Crystal & Symmetry & Functional & Remark & Result \\
\hline
FeRhSe$_{4}$ & P2$_{1}$/c, #14 & HSE06 & - & computed electronic band gap 0.00 eV \\
RbMg(NH)(NH$_{2}$) & Pnma, #62 & r2SCAN+rVV10 & - & V$_{zz}$(Rb) -5.96 ×10²¹ V/m²; electric field gradient asymmetry η at the rubidium nucleus 0.19; magnitude of C$_{Q}$(Rb) 19.2 MHz; highest ν$_{NQR}$(Rb) 9.68 MHz; V$_{zz}$(Mg) 1.37 ×10²¹ V/m²; electric field gradient asymmetry η at the magnesium nucleus 0.44 \\
Sr$_{3}$LaRhO$_{6}$ & R$\bar{3}$c, #167 & r²SCAN & - & energy separation ΔE to the next valence band 0.03 eV \\
Cs7Ni4F15 & P21/c & r2SCAN+U & - & volume per atom 18.9 Å³/atom \\
K$_{2}$Cr$_{2}$NpS$_{6}$ & C2/m, #12 & r²SCAN & - & electron effective mass 1.40 m_0 \\
RbTlCu$_{2}$I$_{4}$ & I222, #23 & r2SCAN shifted to the HSE06 gap + SOC & - & E$_{onset}$ (direct absorption, α = 1/μm) 3.28 eV; computed blueshift of the absorption onset from the bandgap 0.15 eV; E$_{onset}$ (direct absorption, α = 10/μm) 3.64 eV; optical absorption coefficient for vertical transitions at a wavelength of 589 nm 0.00 per μm; ideal solar cell efficiency η (thickness L = 0.5 μm, direct absorption) 2.3 % \\
Sr$_{2}$AgAu$_{6}$Al & C2/m, #12 & r²SCAN & - & imaginary dielectric function ε$_{2}$ (interband only) at 3 eV 5.7; imaginary dielectric function ε$_{2}$ (interband only) at 5 eV 4.6 \\
Sr$_{3}$InAlSn$_{2}$ & Imm2, #44 & r²SCAN & - & mean Bader charge on strontium atoms 1.36 e; mean Bader charge on indium atoms -1.04 e; mean Bader charge on aluminum atoms 0.44 e; mean Bader charge on tin atoms -1.74 e \\
Pd3Cu3In2 & Pmmm & r²SCAN & - & C44 72.3 GPa; C55 65.3 GPa; C66 72.6 GPa \\
Sr$_{8}$Ag$_{2}$N & C2/m, #12 & r2SCAN+rVV10 & - & bulk modulus B 19 GPa \\
Ba$_{5}$V$_{5}$O$_{14}$ & C2, #5 & r2SCAN+U & - & bulk modulus B 105 GPa \\
Ba3(CN2)2 & Immm & r²SCAN & - & reflectance at a wavelength of 450 nm 21 %; reflectance at a wavelength of 550 nm 31 %; reflectance at a wavelength of 633 nm 37 %; reflectance at a wavelength of 650 nm 38 % \\
Sc$_{6}$Pd$_{5}$Sb & Cmmm, #65 & r²SCAN & - & density of states at the Fermi level 0.45 per eV per atom \\
Li$_{2}$CeNpF$_{8}$ & I$\bar{4}$, #82 & HSE06 & - & computed electronic band gap 3.79 eV \\
Y4Bi3Te & I4/mmm & r2SCAN+rVV10 & - & V$_{zz}$(Te) -0.16 ×10²¹ V/m²; electric field gradient asymmetry η at the tellurium nucleus 0.00 \\
Y$_{2}$Ni$_{2}$Ge & C2/c, #15 & r²SCAN & - & V$_{zz}$(Y) 6.06 ×10²¹ V/m²; electric field gradient asymmetry η at the yttrium nucleus 0.59; V$_{zz}$(Ni) 5.00 ×10²¹ V/m²; electric field gradient asymmetry η at the nickel nucleus 0.30; magnitude of C$_{Q}$(Ni) 19.6 MHz; highest ν$_{NQR}$(Ni) 9.95 MHz \\
Ba$_{3}$Tc$_{2}$O$_{9}$ & R$\bar{3}$m, #166 & HSE06 & - & largest absolute integrated magnetization in any Tc atomic sphere 0.47 μ_B \\
SrCaPdO$_{3}$ & C2/m, #12 & r²SCAN & - & effective hole mass parallel to b 0.64 m_0; hole effective mass along [001] 8.2 m_0 \\
ScAgZn & P63/mmc & r²SCAN & - & width of the photon-energy range with hyperbolic dispersion 0.00 eV; mean imaginary dielectric constant ε₂ due to interband transitions at wavelengths of 800 to 2500 nm 41 \\
ScCo$_{4}$In & P6$_{3}$mc, #186 & r²SCAN & - & ρλ along the worst axis 18.8 ×10⁻¹⁶ Ω m²; spin polarization of the current 34 % \\
MnRu6Si5 & Cmmm & r²SCAN & - & V$_{zz}$(Mn) -0.97 ×10²¹ V/m²; electric field gradient asymmetry η at the manganese nucleus 0.31; magnitude of C$_{Q}$(Mn) 7.76 MHz; highest ν$_{NQR}$(Mn) 2.29 MHz \\
Sr2CaTeO6 & Fm-3m & r²SCAN & - & enthalpy of formation -2.57 eV/atom \\
CsBaPO$_{4}$ & Pnma, #62 & r²SCAN & - & nearest-neighbour bond length d(P–O) 1.55 Å; nearest-neighbour bond length d(Ba–O) 2.67 Å; nearest-neighbour bond length d(Cs–O) 2.96 Å \\
Nb8Zn & I4/mmm & r²SCAN & - & bulk modulus B 170 GPa \\
Na2Ag2NpS4 & C2/m & r²SCAN & - & electron effective mass 6.20 m_0 \\
La5Ag4Zn & P4/mmm & r²SCAN & - & density of states at the Fermi level 0.77 per eV per atom \\
Cu$_{5}$GaAl$_{2}$ & I4/mmm, #139 & r²SCAN & metallic, and in good metals electrons carry most of the heat & K/G 3.14; speed of longitudinal sound waves 5.26 km s⁻¹; shear-wave speed c$_{s}$ 2.49 km s⁻¹; Debye velocity 2.80 km s⁻¹; Debye characteristic temperature 359 K; amorphous limit of the lattice thermal conductivity 1.1 W/mK \\
SrRu2As2 & I4/mmm & r²SCAN & - & ρλ along the worst axis 23.8 ×10⁻¹⁶ Ω m² \\
Ba$_{3}$Pt$_{2}$Zn$_{2}$As$_{4}$ & P$\bar{3}$m1, #164 & r2SCAN+rVV10 & - & imaginary dielectric function ε$_{2}$ (interband only) at 3 eV 6.4; imaginary dielectric function ε$_{2}$ (interband only) at 5 eV 8.9 \\
ScNiSi2 & Immm & r²SCAN & - & mean imaginary dielectric constant ε₂ due to interband transitions at wavelengths of 800 to 2500 nm 26 \\
AlTaW2O8 & P2/c & r2SCAN+U & - & enthalpy of formation -2.59 eV/atom \\
KSn$_{2}$MoF$_{8}$ & P$\bar{1}$, #2 & r2SCAN+U & - & conduction-band effective mass at 7° from the normal to the (001) plane 0.40 m_0; conduction-band effective mass at 12° from the a axis 2.5 m_0; effective electron mass at 11° to the b* axis 2.7 m_0 \\